Calculated properties

Formula & Symmetry & Case & Functional & Result & lab value \\
\hline
tetragonal zirconia & - & (001) in-plane biaxial strain of +3.6% & PBEsol & lattice parameter a 3.714 Å; c-axis lattice parameter 5.115 Å; calculated density 5.800 g/cm3; mean nearest-neighbour distance 2.107 Å; distance from oxygen to the closest atom in its first coordination shell 2.107 Å; largest O–ligand distance in the first coordination shell 2.107 Å & unstrained ZrO2 (tetragonal, P42/nmc): a = 5.11 Å (face-centred fluorite-type cell), density = 6.1 g/cm³ (theoretical density) \\
orthorhombic TaMo3Se8 & Imm2 & (010) in-plane biaxial strain of +1% & PBE+D3(BJ) & lattice parameter a 3.351 Å; lattice constant b 25.10 Å; c-axis lattice parameter 5.809 Å; calculated density 7.480 g/cm3; mean nearest-neighbour distance 2.546 Å; distance from tantalum to the closest atom in its first coordination shell 2.571 Å & - \\
monoclinic Ti8Al4CN3 & P2/m & - & PBE & lattice parameter a 5.222 Å; lattice constant b 3.015 Å; c-axis lattice parameter 13.66 Å; calculated density 4.207 g/cm3; mean nearest-neighbour distance 2.277 Å; angle β between the conventional lattice vectors a and c 90.01 degrees & - \\
TaMoS4 & - & atomically thin sheet & PBEsol & lattice parameter a 3.231 Å; lattice constant b 5.605 Å; mean nearest-neighbour distance 2.413 Å; geometric thickness (center to center of the outermost atoms) 3.111 Å; distance from sulfur to the closest atom in its first coordination shell 2.408 Å; largest S–ligand distance in the first coordination shell 2.449 Å & - \\
Ta3Mo & P4/mmm & - & LDA & lattice parameter a 4.551 Å; c-axis lattice parameter 3.221 Å; calculated density 15.90 g/cm3; mean nearest-neighbour distance 2.788 Å; distance from molybdenum to the closest atom in its first coordination shell 2.788 Å; largest Mo–ligand distance in the first coordination shell 2.788 Å & - \\
MgCu2-type CaAl2 & - & - & PBEsol & lattice parameter a 7.949 Å; calculated density 2.487 g/cm3; mean nearest-neighbour distance 2.972 Å & a = 8.035 Å (MgCu2 type), density = 2.405 g/cm³ (X-ray density) \\
trigonal Ru7Ir3 & P3m1 & - & PBEsol & lattice parameter a 2.701 Å; c-axis lattice parameter 21.44 Å; calculated density 15.74 g/cm3; mean nearest-neighbour distance 2.632 Å; distance from ruthenium to the closest atom in its first coordination shell 2.598 Å; largest Ru–ligand distance in the first coordination shell 2.701 Å & - \\
monoclinic BeZnSTe & Cm & (001) in-plane biaxial strain of -0.8% & r2SCAN & lattice parameter a 12.59 Å; lattice constant b 3.871 Å; c-axis lattice parameter 6.863 Å; calculated density 4.713 g/cm3; mean nearest-neighbour distance 2.260 Å; distance from sulfur to the closest atom in its first coordination shell 2.113 Å & - \\
monoclinic InGa2P3 & Cm & +2.25% strain applied along the [100] axis & PBEsol & lattice parameter a 14.94 Å; lattice constant b 3.917 Å; c-axis lattice parameter 9.377 Å; calculated density 4.368 g/cm3; mean nearest-neighbour distance 2.388 Å; distance from gallium to the closest atom in its first coordination shell 2.346 Å & - \\
hexagonal CoAg & P-6m2 & -2.4% strain applied along the [11-20] axis & LDA & lattice parameter a 2.651 Å; c-axis lattice parameter 4.410 Å; calculated density 10.52 g/cm3; mean nearest-neighbour distance 2.578 Å; distance from cobalt to the closest atom in its first coordination shell 2.578 Å; largest Co–ligand distance in the first coordination shell 2.682 Å & - \\
hexagonal Hf2V3Ge & P63/mmc & - & PBE & lattice parameter a 5.175 Å; c-axis lattice parameter 8.550 Å & - \\
tetragonal PrNi2Ge3 & I4/mmm & - & PBE & lattice parameter a 4.158 Å; c-axis lattice parameter 24.36 Å & - \\